Calculated properties

Zn substituting for Co in Co2AlSi2 (space group P-3m1) (1 in 12) was studied in MS-B86bl, where its density of states within about 0.4 eV of the Fermi level equals 0.240 states/eV per atom.
Within MS1, SrCaMg6 (space group P4/mmm) is found to have a density of states within about 0.4 eV of the Fermi level of 0.539 states/eV per atom.
Cu substituting for Pd (8-fold site) in MgY2Pd3Al4 (space group P-4m2) (1 in 12) was studied in HSE06 hybrid DFT, where its density of states within about 0.4 eV of the Fermi level equals 0.476 states/eV per atom.
Within OFR2, a neutral Li interstitial in GeSi6C6Sn (space group Cm) (42-atom cell) is found to have a density of states within about 0.4 eV of the Fermi level of 0.107 states/eV per atom.
A neutral Sn-on-Ga antisite (4-fold site) in Sr2Rh4Ga3Sn (space group P-4m2) (30-atom cell) was studied in BLYP, where its density of states within about 0.4 eV of the Fermi level equals 0.470 states/eV per atom.
A neutral V(Pt) center (5-fold site) in Al4InPt3Ca2 (space group P-4m2) (simulation box of 30 atoms) was studied in r2SCAN meta-GGA, where its density of states within about 0.4 eV of the Fermi level equals 0.454 states/eV per atom.
Within optB86b-vdW, a neutral Ga(Mg) center (13-fold site) in Ga2CuMg6 (space group P-62m) (simulation box of 27 atoms) is found to have a density of states within about 0.4 eV of the Fermi level of 0.385 states/eV per atom.
Within vdW-DF2, ordered NbW0.25Mo0.75 (space group P4/mmm) is found to have a density of states within about 0.4 eV of the Fermi level of 0.711 states/eV per atom.
Within HSE06 hybrid DFT, Eu2MgZnAl6 (space group C222) is found to have a density of states within about 0.4 eV of the Fermi level of 0.233 states/eV per atom, a spin polarisation near the Fermi level of 2.45 %, a shear modulus (Hill average) of 43.04 GPa, a Young's modulus (Hill average) of 102.2 GPa, a highest zone-centre vibration of the computed cell of 378.3 cm⁻¹ and a largest spin moment on one atom of 6.985 μB.
A Pb(V) center in V2MgO4 (space group I4_1/amd) (1 of 8 replaced) was studied in DFT (PBEsol), where its density of states within about 0.4 eV of the Fermi level equals 0.562 states/eV per atom, its spin polarisation near the Fermi level equals -10.01 %, its net spin moment of the cell equals 0.551 μB and its largest spin moment on one atom equals 1.421 μB.
Within r2SCAN+SOC, Zr substituting for Mo in A15 Mo3Ge (space group Pm-3n) (1 in 24) is found to have a density of states within about 0.4 eV of the Fermi level of 0.472 states/eV per atom.
A neutral V(Li) center (site 2 of 3) in Tl2Li5 (space group R-3m) (simulation box of 28 atoms) was studied in DFT (PBEsol), where its density of states within about 0.4 eV of the Fermi level equals 0.371 states/eV per atom.
Within MVS, Co2CaB2N (space group I4/mmm) is found to have a density of states within about 0.4 eV of the Fermi level of 0.532 states/eV per atom, a spin polarisation near the Fermi level of -63.60 % and a largest spin moment on one atom of 0.729 μB.
Within HSE12s, a neutral Hf vacancy in Hf4CuGa (space group P4/mcc) (24-atom cell) is found to have a density of states within about 0.4 eV of the Fermi level of 0.758 states/eV per atom.
L12 titanium trialuminide (space group Pm-3m) was studied in rMS-RPBEl, where its density of states within about 0.4 eV of the Fermi level equals 0.529 states/eV per atom.
SnGa3Pt4Sr2 (space group P-4m2) was studied in HSE06 hybrid DFT, where its density of states within about 0.4 eV of the Fermi level equals 0.398 states/eV per atom.
Within DFT (PBEsol), Zn6AuPd3Ni2 (space group I4mm) (remark: doubtful) is found to have a density of states within about 0.4 eV of the Fermi level of 0.280 states/eV per atom.
Within r2SCAN meta-GGA, PtAg8 (space group I4/mmm) is found to have a density of states within about 0.4 eV of the Fermi level of 0.221 states/eV per atom.
A Pd(Pt) center (9-fold site) in NiPt2HfSi4 (space group Pm) (1 of 8 replaced) was studied in DFT (PBEsol), where its density of states within about 0.4 eV of the Fermi level equals 0.353 states/eV per atom.
TaS2 (tantalum disulfide) (space group R-3m) was studied in r2SCAN+D3(BJ), where its density of states within about 0.4 eV of the Fermi level equals 0.452 states/eV per atom.
Within DFT (PBEsol), a neutral Al vacancy in Zr8Al2C3N3 (space group P-3m1) (48-atom cell) is found to have a density of states within about 0.4 eV of the Fermi level of 0.353 states/eV per atom.
Within r2SCAN meta-GGA, a Sn(Al) center in AlFeMnV (space group F-43m) (1 of 8 replaced) (remark: doubtful) is found to have a density of states within about 0.4 eV of the Fermi level of 0.589 states/eV per atom and a net spin moment of the cell of 7 μB.
Within HSE06 hybrid DFT, NiRh5S8 (space group I-4m2) is found to have a density of states within about 0.4 eV of the Fermi level of 0.404 states/eV per atom.
Al substituting for Sn (next to 3 Si and 1 Sn) in Sn3Ge2Si7 (space group Cm) (11.1% Al) was studied in HSE12s, where its density of states within about 0.4 eV of the Fermi level equals 0.043 states/eV per atom.